Computed values

Task: estimate the r2SCAN+U+rVV10 result for VSiF$_{7}$ (No. 2) (remark: the magnetic order is undecided).
Answer: magnetic moment 0.2 μB/atom

Task: estimate the r2SCAN+U result for MnAlZrO5 (Cc) (remark: the magnetic order is undecided).
Answer: magnetic moment 0.5 μB/atom

Task: estimate the DFT (r2SCAN) result for AlTiMn$_{2}$ (No. 225).
Answer: magnetic moment 1.1 μB/atom

Q: What does DFT (r2SCAN) give for TiSc$_{2}$Si (No. 139)?
A: The magnetic moment is 0.0 μB/atom.

Task: estimate the DFT (r2SCAN) result for SnInLiP$_{2}$S (No. 29).
Answer: magnetic moment 0.0 μB/atom

Q: What does DFT (r2SCAN) give for Mn2NiZn (Fm-3m)?
A: The magnetic moment is 2.1 μB/atom.

Q: What does r2SCAN+U give for V$_{2}$RuO$_{6}$ (No. 14)?
A: The magnetic moment is 0.0 μB/atom.

Q: What does DFT (r2SCAN) give for VNi$_{2}$Sb (No. 194)?
A: The magnetic moment is 0.0 μB/atom.

Task: estimate the DFT (r2SCAN) result for MoMn$_{3}$N$_{4}$ (No. 156).
Answer: magnetic moment 0.0 μB/atom

Task: estimate the DFT (r2SCAN) result for Mg$_{5}$SrGe$_{3}$ (No. 63).
Answer: magnetic moment 0.0 μB/atom

Task: estimate the r2SCAN+rVV10 result for B$_{3}$PS$_{2}$ (No. 160).
Answer: magnetic moment 0.0 μB/atom

Q: What does DFT (r2SCAN) give for InTa2N2 (P3m1)?
A: The magnetic moment is 0.1 μB/atom.